Task: estimate the r2SCAN result for Pt3Ge4 (space group R-3m).
Answer: mean Bader basin volume V_Bader of Pt 20.8 Å3 and mean Bader basin volume V_Bader of Ge 15.3 Å3

Task: estimate the r2SCAN+rVV10 result for C22H24CdCl2N8O2S2 (space group #2).
Answer: mean Bader basin volume V_Bader of Cd 15.1 Å3, mean Bader basin volume V_Bader of C 9.4 Å3, mean Bader basin volume V_Bader of O 14.7 Å3, mean Bader basin volume V_Bader of N 12.8 Å3, mean Bader basin volume V_Bader of H 6.1 Å3 and mean Bader basin volume V_Bader of S 22.5 Å3